First-principles data

Task: estimate the HSE06 on r2SCAN geometries result for the I1-type BSF on (0001) in hexagonal InN [P6<sub>3</sub>mc, #186] (image separation of 49 Å).
Answer: theoretical band gap reduction 0.032 eV, valence band maximum relative to that of the perfect crystal 0.017 eV, ΔE<sub>c</sub> relative to the perfect crystal (positive = higher in energy) -0.015 eV and theoretical bandgap of the fault-free crystal 0.679 eV

Q: What does PBEsol on r2SCAN+rVV10 geometries give for F in place of O at the 180° domain wall on (010) in polar orthorhombic (Pca21) Hf0.5Zr0.5O2 (with the tetragonal pattern reversed and the polar layers in register, which is locally Pbca, cations ordered in planes that alternate along c, charge +1, defect at (0.25, 0.75, 0.25) of the non-polar parent's cell, 3-fold O site, one defect per 53 Å² of wall) (remark: not checked against measurements; uncorrected for its images' field, which can attract the wall)?
A: The energy of attraction between the defect and the domain wall (negative if they repel) is 0.004 eV and the abs(ΔE) between the two domains is 0.000 eV.

Q: What does ωB97M-V//ωB97X-D3(BJ) give for gaseous InMe3(OMe2) (name: (dimethyl ether)trimethylindium)?
A: The cation energy change on optimisation from the neutral molecule's geometry is -1.13 eV.

Q: What does r2SCAN+rVV10 give for the reaction Si-N + NH3 → Si-NH2 + H-N of one molecule with one Si-N bond in glassy Hf<sub>2</sub>Si<sub>2</sub>O<sub>5</sub>N<sub>2</sub> (at one 1.78 Å bond picked for a low transition state and for a low product, with the attacked Si bonded to 3 O and 1 N, and the leaving N to 3 Si at angles of 116° and 120° to the bond, in the product) (remark: a learned potential made the glass; other bonds change too)?
A: The net Bader charge of the silicon atom under attack is 3.22 e, the net Bader charge on the departing N is -2.01 e, the Bader charge q of the N from the incoming molecule is -1.69 e and the Bader charge of the transferred hydrogen is 0.47 e.

Task: estimate the PBE0-D3(BJ)//ωB97X-D3(BJ) result for the gas-phase dissociative electron attachment e⁻ + Mo(O)Me → MoMe⁻ + O (remark: not checked against measurements).
Answer: thermochemical reaction threshold ΔE(0 K) 5.44 eV

Task: estimate the B2GP-PLYP-D3(BJ)//ωB97X-D3(BJ) result for the gas-phase ion-pair formation e⁻ + FeCpMe(CO) → FeCp(CO)⁺ + CH3⁻ + e⁻ (remark: not checked against measurements; a ground state's spin is unsure).
Answer: thermochemical reaction threshold ΔE(0 K) 9.11 eV

Task: estimate the binary-encounter-Bethe (BEB) theory on Hartree-Fock orbitals with an ωB97M-V threshold result for gaseous NbF5(C2H4) (name: (ethylene)pentafluoroniobium) (remark: not checked against measurements; Hartree-Fock's electronic state may differ from DFT's).
Answer: 12 eV total electron ionisation (EI) cross-section 0.0257 Å², 15 eV total electron ionisation (EI) cross-section 0.305 Å², 20 eV total electron ionisation (EI) cross-section 1.45 Å², 30 eV total electron ionisation (EI) cross-section 5.28 Å², 50 eV total electron ionisation (EI) cross-section 9.46 Å² and 70 eV total electron ionisation (EI) cross-section 11.2 Å²

Q: What does r2SCAN-D4//ωB97X-D3(BJ) give for gaseous CoOF (name: fluorooxocobalt) (remark: not checked against measurements; a ground state's spin is unsure)?
A: The adiabatic ionization energy is 11.25 eV.

Task: estimate the DD-PBE0 on HSE06 geometries result for a substitutional Ge dopant complexed with a substitutional Zn dopant in Si (charge -1, spin 1/2, about Cs symmetry, nucleus: Si with 4 Si at 2.36 Å, 3.81 Å from the atom with the most spin, mean of 2 alike) (remark: sensitive to the k-mesh).
Answer: spin density integrated over the atom's Voronoi cell 0.033 electrons

Task: estimate the r2SCAN with HSE06 band edges result for Si on F's site in CaF2 [Fm-3m].
Answer: highest stable charge state 5 e and q<sub>min</sub> (lowest stable charge state) -3 e

Q: What does ωB97M-V//r2SCAN+rVV10 give for the reaction Al* + 3 F* + 3 SiH4(g) → Al vacancy + AlH3(g) + 3 SiH3F(g) at a top Al atom (originally bonded to 5 F) on (11-20)-oriented α-AlF<sub>3</sub> (in-plane supercell area: 1.39 nm2) (remark: r2SCAN+rVV10 missed its lab check on which materials etch)?
A: The ΔE<sub>rxn</sub> per atom removed (overall reaction) is 5.80 eV.

Q: What does r2SCAN ΔSCF on r2SCAN+rVV10 geometries give for an N atom (in C6H18N3Sn; bonded to 2 C and Sn; one of 2 alike) of reacted Sn(NMe2)4 (split into C6H18N3Sn (on Ru) and C2H7N (with H from the slab, with no bond to the surface)) on Ru(0001), with a full layer of H in fcc hollows (coverage 0.99 per nm²) (remark: not checked against measurements; other products may be lower)?
A: The ΔE<sub>initial</sub>(N 1s) relative to N bonded to 2 C and Sn in Sn(NMe₂)₄(g), after adding the work function Φ of the adsorbate-free surface is 0.64 eV.

Q: What does r2SCAN on r2SCAN+rVV10 geometries give for an N atom (in C6H18HfN3; bonded to 2 C and Hf; one of 3 alike) of the adsorbed product of the step Ge-H* + Hf(NMe2)4 → Ge-Hf(NMe2)3* + HNMe2 on hydrogen-passivated Ge(100)-2×1 surface with a single H on every dimer atom (0.78 nm⁻² coverage) (remark: the product may have lower forms)?
A: The N Bader charge (ground state) is -1.29 e, the Bader charge on core-ionised N, counting the hole's positive charge is -1.20 e and the ΔN<sub>Bader</sub> of the adsorbate (core-hole state minus ground state, overestimates charge transfer) is 0.21.

Task: estimate the DFT (r2SCAN) result for an O atom (bonded to 1 In and 3 Ga; 3.73 Å from the defect) at an O vacancy (charge 0; the missing O was bonded to 1 In and 2 Ga; nearest metals In at 1.6 Å, Ga at 1.7 Å, Ga at 2.1 Å, Ga at 3.5 Å and Ga at 3.7 Å) in amorphous indium gallium zinc oxide with an atomic ratio of In:Ga:Zn = 1:2:1 (remark: not checked against measurements; a learned potential made the glass; with the core hole its sign may differ).
Answer: initial-state O 1s core-level binding energy shift relative to the O average in the defect-free film 0.05 eV and O 1s binding energy shift in the initial-state approximation, relative to the same atom without the defect 0.12 eV

Q: What does scalar-relativistic PBE0 give for the manganese–gallium neutral-atom pair in isolation (unrestricted formalism, lowest electronic state obtained) (remark: unlike r2SCAN's)?
A: The net number of unpaired spins at a separation of 1.1 Å is 0.00.

Task: estimate the rev-vdW-DF2 result for an adlayer of CHC on Co(0001) (0.85 nm² cell).
Answer: Φ(θ = 1.2 nm⁻²) 4.99 eV, average QTAIM (Bader) charge per adsorbate at 1.2 nm⁻² -0.83 e, Φ(θ = 2.4 nm⁻²) 4.76 eV, average QTAIM (Bader) charge per adsorbate at 2.4 nm⁻² -0.82 e, Φ(θ = 3.5 nm⁻²) 4.61 eV and average QTAIM (Bader) charge per adsorbate at 3.5 nm⁻² -0.83 e

Task: estimate the ωB97X-D3(BJ) result for gaseous RuF2⁺ (quartet, cation of: ruthenium difluoride).
Answer: centre-to-ligand Ru–F distance 1.790 Å and F–Ru–F angle 180 deg

Q: What does binary-encounter-Bethe (BEB) theory on Hartree-Fock orbitals with an ωB97M-V threshold give for gaseous WH2Cl3 (name: trichlorodihydridotungsten) (remark: not checked against measurements; Hartree-Fock's electronic state may differ from DFT's; a structure keeps a stray imaginary mode)?
A: The rate coefficient for ionization by electron impact (Maxwell–Boltzmann distribution, k_BT_e = 2 eV) is 2.7e-16 m³/s, the rate coefficient for ionization by electron impact (Maxwell–Boltzmann distribution, k_BT_e = 3 eV) is 2.4e-15 m³/s, the rate coefficient for ionization by electron impact (Maxwell–Boltzmann distribution, k_BT_e = 5 eV) is 1.7e-14 m³/s and the rate coefficient for ionization by electron impact (Maxwell–Boltzmann distribution, k_BT_e = 10 eV) is 9.5e-14 m³/s.

Task: estimate the ωB97M-V//PBE0-D3(BJ) result for the gas-phase reaction MoHCl3(NCMe)2 → MoCl2(NCMe)2 + HCl (NCMe: acetonitrile) (remark: not checked against measurements).
Answer: reaction enthalpy at 298 K 81.3 kJ mol⁻¹, ΔG (298 K, 1 bar) 33 kJ mol⁻¹, ΔG (500 K, 1 bar) -1 kJ mol⁻¹ and ΔG (700 K, 1 bar) -33 kJ mol⁻¹

Q: What does DFT (r2SCAN) give for InP (F-43m) with Te on 3.7% of the P sites (7.3×10²⁰ cm⁻³) (periodic array of neutral dopants, at the undoped r2SCAN+rVV10 lattice, no spin-orbit coupling) (remark: not checked against measurements; the sampled k-points may miss some valleys)?
A: The ε<sub>F</sub> − ε<sub>c</sub> for the undoped host with a jellium background at matched electron concentration is 0.945 eV.

Q: What does rev-vdW-DF2 give for the reaction Al(CH3)Cl* → AlCl* + CH3* on Al/Ni-terminated NiAl(110) (remark: this method missed its lab check)?
A: The reaction barrier measured from the adsorbed reactant is 0.76 eV.

Task: estimate the LAK on r2SCAN geometries result for an O atom (bonded to 1 In and 2 Ga; 2.73 Å from the defect) at an O vacancy holding two H (charge 0; as two H on metals; the missing O was bonded to 2 In and 2 Zn; nearest metals In at 2.0 Å, Zn at 2.2 Å, In at 2.3 Å, Zn at 2.5 Å and Zn at 3.5 Å) in low-density amorphous InGaZnO<sub>4</sub> (5.53 g/cm³) (remark: such values missed their lab check; a learned potential made the glass).
Answer: C_Q (e²qQ/h) of ¹⁷O 5.02 MHz

Task: estimate the PBEsol on rescaled r2SCAN geometries result for a self-supporting film (orientation (111), thickness 1.76 nm) of cubic Rh [Fm-3m, #225] (8 atomic planes, ordered array of 8 O adatoms per nm² on the upper surface, at 300 K, current flow in the [10-1] direction) (remark: not checked against measurements; functionals differ widely on its moments).
Answer: G<sub>ball</sub>/W 34.7 G₀/nm, ballistic conductance per unit cross-sectional area 1.54 ×10¹⁵ S/m², ballistic conductance per area normalized to the bulk value 0.663 and CRTA conductivity divided by the bulk value at identical τ 0.446

Q: What does r2SCAN-D4//ωB97X-D3(BJ) give for the gas-phase ion-pair formation e⁻ + SiH(OEt)3 → Si(OEt)3⁺ + H⁻ + e⁻ (remark: not checked against measurements)?
A: The thermochemical reaction threshold ΔE(0 K) is 9.13 eV.